r2SCAN+rVV10 on rev-vdW-DF2 geometries predicts that an ordered monolayer of the alkyne C8H6 (R-C≡CH → RCC* + ½ H2, R = phenyl) on bare Ta(110) substrate (coverage 4.35 molecules nm⁻², 2 per surface cell) (remark: not checked against measurements) has a reaction energy per molecule (from the uncoated surface and the gas, negative if favourable) of -4.67 eV and a work function of the uncoated surface of 5.00 eV.

optB88-vdW on rev-vdW-DF2 geometries gives an ordered monolayer of the sulfonic acid C6H6O3S (R-SO3H → RSO3* + H*, R = phenyl, H* on a surface anion) on bare rutile TiO2(110) (3.49 molecules per nm², 2 per cell) (remark: not checked against measurements; sensitive to the slab's thickness) a reaction energy per molecule (from the uncoated surface and the gas, negative if favourable) of -2.44 eV.

BEEF-vdW on rev-vdW-DF2 geometries predicts that an ordered monolayer of the phosphonic acid C12H27O3P (R-PO(OH)2 → RPO3H* + ½ H2, R = dodecyl) on bare Ru(0001) substrate (coverage 3.17 molecules nm⁻², 1 per surface cell) (remark: not checked against measurements) has a reaction energy per molecule (from the uncoated surface and the gas, negative if favourable) of -2.31 eV and a work function of the uncoated surface of 5.23 eV.

r2SCAN+rVV10 on rev-vdW-DF2 geometries gives an ordered monolayer of the alkyne C14H26 (R-C≡CH → RCC* + ½ H2, R = dodecyl) on bare Pt(111) substrate (coverage 4.28 molecules nm⁻², 2 per surface cell) (remark: not checked against measurements) a reaction energy per molecule (from the uncoated surface and the gas, negative if favourable) of -2.47 eV and a work function of the uncoated surface of 5.84 eV.

BEEF-vdW on rev-vdW-DF2 geometries gives an ordered monolayer of the thiol C11H25NS (R-SH → RS* + H*, R = 11-aminoundecyl, H* on a surface anion) on bare GaN(10-10) (3.04 molecules per nm², 1 per cell) (remark: not checked against measurements) a reaction energy per molecule (from the uncoated surface and the gas, negative if favourable) of -3.24 eV.

optB88-vdW on rev-vdW-DF2 geometries predicts that an ordered monolayer of the phosphonic acid C11H23O3P (R-PO(OH)2 → RPO3H* + ½ H2, R = undec-10-enyl) on bare Au(111) (4.58 molecules per nm², 1 per cell) (remark: not checked against measurements; without the herringbone reconstruction) has a reaction energy per molecule (from the uncoated surface and the gas, negative if favourable) of -1.74 eV.

r2SCAN+rVV10 on rev-vdW-DF2 geometries gives an ordered monolayer of the amine C8H19N (R-NH2 → RNH2*, R = octyl) on bare CoSi2(111), ending in a Si-Co-Si trilayer (coverage 4.1 molecules nm⁻², 2 per surface cell) (remark: not checked against measurements; not every molecule is bonded to the surface) a reaction energy per molecule (from the uncoated surface and the gas, negative if favourable) of -1.44 eV.

optB88-vdW on rev-vdW-DF2 geometries gives an ordered monolayer of the sulfonic acid C10H5F17O3S (R-SO3H → RSO3* + ½ H2, R = 1H,1H,2H,2H-perfluorodecyl) on bare Mo(110) (2.38 molecules per nm², 1 per cell) (remark: not checked against measurements) a reaction energy per molecule (from the uncoated surface and the gas, negative if favourable) of -3.60 eV.

rev-vdW-DF2 gives an ordered monolayer of the phosphonic acid C8H19O3P (R-PO(OH)2 → RPO3H* + ½ H2, R = octyl) on bare Rh(111) (3.22 molecules per nm², 1 per cell) (remark: not checked against measurements) a reaction energy per molecule (from the uncoated surface and the gas, negative if favourable) of -2.06 eV, a reaction energy per area (from the uncoated surface and the gas, negative if favourable) of -6.6 eV/nm² and a work function of the uncoated surface of 5.46 eV.

rev-vdW-DF2 gives an ordered monolayer of the alcohol C4H10O (R-OH → RO* + H*, R = butyl, H* on a surface anion) on unfunctionalized RuO₂(110) (coverage 5.1 molecules nm⁻², 2 per surface cell) (remark: not checked against measurements; r2SCAN+rVV10's magnetism here may be an artefact; protons moved, so the layer isn't quite the equation's product; without spin, though the layer may be magnetic) a reaction energy per molecule (from the uncoated surface and the gas, negative if favourable) of -1.75 eV and a reaction energy per area (from the uncoated surface and the gas, negative if favourable) of -8.9 eV/nm².

rev-vdW-DF2 gives an ordered monolayer of the thiol C12H23F3S (R-SH → RS* + ½ H2, R = 12,12,12-trifluorododecyl) on bare Ir(111) substrate (coverage 3.93 molecules nm⁻², 1 per surface cell) (remark: not checked against measurements; a thicker slab probably binds a little more strongly) a reaction energy per molecule (from the uncoated surface and the gas, negative if favourable) of -2.82 eV and a reaction energy per area (from the uncoated surface and the gas, negative if favourable) of -11.1 eV/nm².

BEEF-vdW on rev-vdW-DF2 geometries predicts that an ordered monolayer of the carboxylic acid C12H24O3 (R-COOH → RCOO* + H*, R = 11-hydroxyundecyl, H* on a surface anion) on bare wurtzite ZnO(10-10) (3.98 molecules per nm², 2 per cell) (remark: not checked against measurements) has a reaction energy per molecule (from the uncoated surface and the gas, negative if favourable) of -2.46 eV.

BEEF-vdW on rev-vdW-DF2 geometries predicts that an ordered monolayer of the carboxylic acid C12H25NO2 (R-COOH → RCOO* + H*, R = 11-aminoundecyl, H* on a surface anion) on bare α-Al2O3(0001) (2.56 molecules per nm², 1 per cell) (remark: not checked against measurements) has a reaction energy per molecule (from the uncoated surface and the gas, negative if favourable) of -2.88 eV.

r2SCAN+rVV10 on rev-vdW-DF2 geometries predicts that an ordered monolayer of the alcohol C4H10O (R-OH → RO* + H*, R = butyl, H* on a surface anion) on uncoated beta-Ga₂O₃(010) (coverage 4.37 molecules nm⁻², 3 per surface cell) (remark: not checked against measurements; the uncoated surface has a lower, rebuilt form; includes a rearrangement of the surface) has a reaction energy per molecule (from the uncoated surface and the gas, negative if favourable) of -2.25 eV.

r2SCAN+rVV10 on rev-vdW-DF2 geometries predicts that an ordered monolayer of the carboxylic acid C13H26O2 (R-COOH → RCOO* + H*, R = dodecyl, H* on a surface anion) on bare tetragonal SrTiO3(001), TiO2-ended (coverage 4.95 molecules nm⁻², 3 per surface cell) (remark: not checked against measurements) has a reaction energy per molecule (from the uncoated surface and the gas, negative if favourable) of -2.90 eV.

BEEF-vdW on rev-vdW-DF2 geometries predicts that an ordered monolayer of the thiol C6H5F9S (R-SH → RS* + H*, R = 1H,1H,2H,2H-perfluorohexyl, H* on a surface anion) on bare rutile SnO₂(110) (coverage 3.11 molecules nm⁻², 2 per surface cell) (remark: not checked against measurements; sensitive to the slab's thickness) has a reaction energy per molecule (from the uncoated surface and the gas, negative if favourable) of -1.81 eV.